First-principles data

Tl6SrBa in P4/mmm by r2SCAN -> solar absorptance α_s (flat surface) 18 %, LSPR quality factor −ε′/ε″ (λ = 633 nm) 2.16, optical reflectance for 633 nm light 83 %, T_vis (daylight, 10 nm thick film) 41 %, variation of reflectance R with polarisation at 633 nm 0 points